Computed values

We ran optB88-vdW on Nb<sub>6</sub>InS<sub>8</sub> [P3] and found that its density of states within about 0.4 eV of the Fermi energy is 0.334 states/eV per atom.
We ran HSE06 on Sr2CaPt7Al2 [R-3m] and found that its density of states within about 0.4 eV of the Fermi energy is 0.276 states/eV per atom.
When a neutral Si-on-Co antisite in ScRhCoSi2 [I-4m2] (25-atom cell) is calculated with r2SCAN, the density of states within about 0.4 eV of the Fermi energy is 0.460 states/eV per atom.
We ran optB88-vdW on RhPd<sub>3</sub>Te<sub>6</sub> [R3] (remark: doubtful) and found that its density of states within about 0.4 eV of the Fermi energy is 0.488 states/eV per atom.
We ran HSE12s on Bi substituting for Sn (site 1 of 3) in Ba2CuZn3Sn4 [C222] (1 in 12) and found that its density of states within about 0.4 eV of the Fermi energy is 0.285 states/eV per atom.
We ran HSE06 on inverse perovskite Yb<sub>3</sub>SnO and found that its density of states within about 0.4 eV of the Fermi energy is 0.049 states/eV per atom.
When As substituting for Ge (4-fold site) in Sr2Ir4InGe3 [C222] (1 in 9) is calculated with r2SCAN-L, the density of states within about 0.4 eV of the Fermi energy is 0.458 states/eV per atom.
When MgMoF<sub>6</sub> [P-31c] is calculated with PBEsol, the density of states within about 0.4 eV of the Fermi energy is 0.511 states/eV per atom, the spin polarisation of the electronic states near the Fermi level is 99.99 % and the largest atomic spin magnetic moment is 1.246 μ_B.
We ran PBEsol on Ca<sub>Mg</sub> (next to 3 Al, 3 Ir, 4 Mg and 1 Pt) in Mg<sub>4</sub>IrPtAl<sub>2</sub> [P-6m2] (site fraction 1/16) and found that its density of states within about 0.4 eV of the Fermi energy is 0.433 states/eV per atom.
When NaUO<sub>4</sub> [R-3m] is calculated with r2SCAN+SOC, the density of states within about 0.4 eV of the Fermi energy is 0.266 states/eV per atom.
When CdSn<sub>2</sub>Se<sub>3</sub> [I4/mmm] is calculated with TM, the density of states within about 0.4 eV of the Fermi energy is 0.122 states/eV per atom.
We ran r2SCAN+SOC on Ba4CuAu2 [C2/m] and found that its density of states within about 0.4 eV of the Fermi energy is 0.765 states/eV per atom.